{"formula": "Sc2MgPd4Sn", "sg": "R-3m", "xc": "DFT (r2SCAN)", "interband part of Im ε(ω) at a photon energy of 0.5 eV": 87, "interband part of Im ε(ω) at a photon energy of 0.75 eV": 53, "interband part of Im ε(ω) at a photon energy of 1 eV": 39, "interband part of Im ε(ω) at a photon energy of 1.25 eV": 25, "interband part of Im ε(ω) at a photon energy of 1.5 eV": 12, "interband part of Im ε(ω) at a photon energy of 2 eV": 6.3}
{"formula": "Sc3ZrGe2C2", "sg": "P3m1, trigonal", "xc": "DFT (r2SCAN)", "interband part of Im ε(ω) at a photon energy of 0.5 eV": 13, "interband part of Im ε(ω) at a photon energy of 0.75 eV": 16, "interband part of Im ε(ω) at a photon energy of 1 eV": 14, "interband part of Im ε(ω) at a photon energy of 1.25 eV": 19, "interband part of Im ε(ω) at a photon energy of 1.5 eV": 23, "interband part of Im ε(ω) at a photon energy of 2 eV": 20}
{"formula": "Mg3Ti2TaN6", "sg": "C2/m", "xc": "DFT (r2SCAN)", "interband part of Im ε(ω) at a photon energy of 0.5 eV": 1.0, "interband part of Im ε(ω) at a photon energy of 0.75 eV": 0.47, "interband part of Im ε(ω) at a photon energy of 1 eV": 0.38, "interband part of Im ε(ω) at a photon energy of 1.25 eV": 0.32, "interband part of Im ε(ω) at a photon energy of 1.5 eV": 0.21, "interband part of Im ε(ω) at a photon energy of 2 eV": 0.30}
{"formula": "InSb3", "sg": "Cmcm", "xc": "r2SCAN+rVV10", "interband part of Im ε(ω) at a photon energy of 3 eV": 13, "interband part of Im ε(ω) at a photon energy of 5 eV": 4.5}
{"formula": "Sc4GeTeSe2", "sg": "P2/m, monoclinic", "xc": "DFT (r2SCAN)", "interband part of Im ε(ω) at a photon energy of 3 eV": 7.0, "interband part of Im ε(ω) at a photon energy of 5 eV": 8.3}
{"formula": "BaPtBi", "sg": "C2/m, monoclinic", "xc": "r2SCAN+rVV10", "interband part of Im ε(ω) at a photon energy of 0.5 eV": 17, "interband part of Im ε(ω) at a photon energy of 0.75 eV": 11, "interband part of Im ε(ω) at a photon energy of 1 eV": 13, "interband part of Im ε(ω) at a photon energy of 1.25 eV": 15, "interband part of Im ε(ω) at a photon energy of 1.5 eV": 15, "interband part of Im ε(ω) at a photon energy of 2 eV": 12}
{"formula": "Y4Ni3Ru", "sg": "P4/mmm, tetragonal", "xc": "DFT (r2SCAN)", "interband part of Im ε(ω) at a photon energy of 3 eV": 10, "interband part of Im ε(ω) at a photon energy of 5 eV": 11}
{"formula": "BaMg5Zn2", "sg": "Immm, orthorhombic", "xc": "DFT (r2SCAN)", "interband part of Im ε(ω) at a photon energy of 3 eV": 8.0, "interband part of Im ε(ω) at a photon energy of 5 eV": 1.8}
{"formula": "Ba3Sr2Au4", "sg": "C2/m, monoclinic", "xc": "DFT (r2SCAN)", "interband part of Im ε(ω) at a photon energy of 3 eV": 0.58, "interband part of Im ε(ω) at a photon energy of 5 eV": 5.4}
{"formula": "Hf6TaIn5", "sg": "Cmmm, orthorhombic", "xc": "DFT (r2SCAN)", "interband part of Im ε(ω) at a photon energy of 0.5 eV": 82, "interband part of Im ε(ω) at a photon energy of 0.75 eV": 50, "interband part of Im ε(ω) at a photon energy of 1 eV": 36, "interband part of Im ε(ω) at a photon energy of 1.25 eV": 29, "interband part of Im ε(ω) at a photon energy of 1.5 eV": 22, "interband part of Im ε(ω) at a photon energy of 2 eV": 20}
{"formula": "FrPd2Cl8", "sg": "P2/m", "xc": "r2SCAN+rVV10", "interband part of Im ε(ω) at a photon energy of 3 eV": 1.5, "interband part of Im ε(ω) at a photon energy of 5 eV": 2.3}
{"formula": "Au4Al", "sg": "Cmmm", "xc": "DFT (r2SCAN)", "interband part of Im ε(ω) at a photon energy of 3 eV": 4.9, "interband part of Im ε(ω) at a photon energy of 5 eV": 5.0}
{"formula": "La2Pt4Sn3Bi", "sg": "P-4m2, tetragonal", "xc": "DFT (r2SCAN)", "interband part of Im ε(ω) at a photon energy of 3 eV": 9.8, "interband part of Im ε(ω) at a photon energy of 5 eV": 8.4}
{"formula": "Ni2RhPd", "sg": "Pmmm, orthorhombic", "xc": "DFT (r2SCAN)", "interband part of Im ε(ω) at a photon energy of 3 eV": 12, "interband part of Im ε(ω) at a photon energy of 5 eV": 4.6}
{"formula": "RhPt2Cu8", "sg": "C2/m", "xc": "DFT (r2SCAN)", "interband part of Im ε(ω) at a photon energy of 0.5 eV": 68, "interband part of Im ε(ω) at a photon energy of 0.75 eV": 55, "interband part of Im ε(ω) at a photon energy of 1 eV": 51, "interband part of Im ε(ω) at a photon energy of 1.25 eV": 41, "interband part of Im ε(ω) at a photon energy of 1.5 eV": 35, "interband part of Im ε(ω) at a photon energy of 2 eV": 20}
{"formula": "LiMg2Ga", "sg": "Fm-3m", "xc": "DFT (r2SCAN)", "interband part of Im ε(ω) at a photon energy of 0.5 eV": 20, "interband part of Im ε(ω) at a photon energy of 0.75 eV": 3.0, "interband part of Im ε(ω) at a photon energy of 1 eV": 0.75, "interband part of Im ε(ω) at a photon energy of 1.25 eV": 12, "interband part of Im ε(ω) at a photon energy of 1.5 eV": 51, "interband part of Im ε(ω) at a photon energy of 2 eV": 66}
{"formula": "Pd2Pt2Cu3", "sg": "C2/m, monoclinic", "xc": "DFT (r2SCAN)", "interband part of Im ε(ω) at a photon energy of 0.5 eV": 116, "interband part of Im ε(ω) at a photon energy of 0.75 eV": 91, "interband part of Im ε(ω) at a photon energy of 1 eV": 58, "interband part of Im ε(ω) at a photon energy of 1.25 eV": 40, "interband part of Im ε(ω) at a photon energy of 1.5 eV": 30, "interband part of Im ε(ω) at a photon energy of 2 eV": 19}
{"formula": "Sr2NiCu3As4", "sg": "P-4m2, tetragonal", "xc": "DFT (r2SCAN)", "interband part of Im ε(ω) at a photon energy of 3 eV": 10, "interband part of Im ε(ω) at a photon energy of 5 eV": 9.1}
{"formula": "Ti3NbSn2C2", "sg": "P3m1, trigonal", "xc": "DFT (r2SCAN)", "interband part of Im ε(ω) at a photon energy of 0.5 eV": 38, "interband part of Im ε(ω) at a photon energy of 0.75 eV": 45, "interband part of Im ε(ω) at a photon energy of 1 eV": 31, "interband part of Im ε(ω) at a photon energy of 1.25 eV": 20, "interband part of Im ε(ω) at a photon energy of 1.5 eV": 18, "interband part of Im ε(ω) at a photon energy of 2 eV": 15}
{"formula": "Li5Pt2Si", "sg": "P-4m2", "xc": "DFT (r2SCAN)", "interband part of Im ε(ω) at a photon energy of 0.5 eV": 93, "interband part of Im ε(ω) at a photon energy of 0.75 eV": 52, "interband part of Im ε(ω) at a photon energy of 1 eV": 33, "interband part of Im ε(ω) at a photon energy of 1.25 eV": 24, "interband part of Im ε(ω) at a photon energy of 1.5 eV": 24, "interband part of Im ε(ω) at a photon energy of 2 eV": 11}
{"formula": "SrAuCd", "sg": "Pnma", "xc": "DFT (r2SCAN)", "interband part of Im ε(ω) at a photon energy of 3 eV": 6.5, "interband part of Im ε(ω) at a photon energy of 5 eV": 4.1}
{"formula": "NbVB4", "sg": "P6/mmm, hexagonal", "xc": "DFT (r2SCAN)", "interband part of Im ε(ω) at a photon energy of 0.5 eV": 61, "interband part of Im ε(ω) at a photon energy of 0.75 eV": 74, "interband part of Im ε(ω) at a photon energy of 1 eV": 54, "interband part of Im ε(ω) at a photon energy of 1.25 eV": 38, "interband part of Im ε(ω) at a photon energy of 1.5 eV": 27, "interband part of Im ε(ω) at a photon energy of 2 eV": 13}
{"formula": "SrZnP", "sg": "Pnma, orthorhombic", "xc": "DFT (r2SCAN)", "interband part of Im ε(ω) at a photon energy of 0.5 eV": 11, "interband part of Im ε(ω) at a photon energy of 0.75 eV": 9.4, "interband part of Im ε(ω) at a photon energy of 1 eV": 9.6, "interband part of Im ε(ω) at a photon energy of 1.25 eV": 7.5, "interband part of Im ε(ω) at a photon energy of 1.5 eV": 4.8, "interband part of Im ε(ω) at a photon energy of 2 eV": 3.9}
{"formula": "Ca2Ni4SiP3", "sg": "P4mm, tetragonal", "xc": "DFT (r2SCAN)", "interband part of Im ε(ω) at a photon energy of 3 eV": 11, "interband part of Im ε(ω) at a photon energy of 5 eV": 6.6}
{"formula": "Y3Ga4Si2", "sg": "C2/m, monoclinic", "xc": "DFT (r2SCAN)", "interband part of Im ε(ω) at a photon energy of 3 eV": 13, "interband part of Im ε(ω) at a photon energy of 5 eV": 9.6}
{"formula": "La2Au4ZnBi", "sg": "P-3m1, trigonal", "xc": "DFT (r2SCAN)", "interband part of Im ε(ω) at a photon energy of 0.5 eV": 57, "interband part of Im ε(ω) at a photon energy of 0.75 eV": 57, "interband part of Im ε(ω) at a photon energy of 1 eV": 39, "interband part of Im ε(ω) at a photon energy of 1.25 eV": 23, "interband part of Im ε(ω) at a photon energy of 1.5 eV": 17, "interband part of Im ε(ω) at a photon energy of 2 eV": 19}
{"formula": "rock-salt LuSe", "sg": "Fm-3m", "xc": "DFT (r2SCAN)", "interband part of Im ε(ω) at a photon energy of 3 eV": 1.8, "interband part of Im ε(ω) at a photon energy of 5 eV": 4.8}
{"formula": "HfRhIrSn", "sg": "I-4m2, tetragonal", "xc": "DFT (r2SCAN)", "interband part of Im ε(ω) at a photon energy of 3 eV": 25, "interband part of Im ε(ω) at a photon energy of 5 eV": 14}
{"formula": "CaIrInGa", "sg": "C2/m, monoclinic", "xc": "DFT (r2SCAN)", "interband part of Im ε(ω) at a photon energy of 3 eV": 12, "interband part of Im ε(ω) at a photon energy of 5 eV": 5.6}
{"formula": "LaPt3Ge2", "sg": "P6_3/mmc, hexagonal", "xc": "DFT (r2SCAN)", "interband part of Im ε(ω) at a photon energy of 3 eV": 12, "interband part of Im ε(ω) at a photon energy of 5 eV": 8.4}
{"formula": "Y6BiSb2Te3", "sg": "C2/m, monoclinic", "xc": "r2SCAN+rVV10", "interband part of Im ε(ω) at a photon energy of 3 eV": 8.6, "interband part of Im ε(ω) at a photon energy of 5 eV": 10}
{"formula": "CaInBi2", "sg": "P4/mmm, tetragonal", "xc": "r2SCAN+rVV10", "interband part of Im ε(ω) at a photon energy of 0.5 eV": 71, "interband part of Im ε(ω) at a photon energy of 0.75 eV": 56, "interband part of Im ε(ω) at a photon energy of 1 eV": 53, "interband part of Im ε(ω) at a photon energy of 1.25 eV": 39, "interband part of Im ε(ω) at a photon energy of 1.5 eV": 21, "interband part of Im ε(ω) at a photon energy of 2 eV": 13}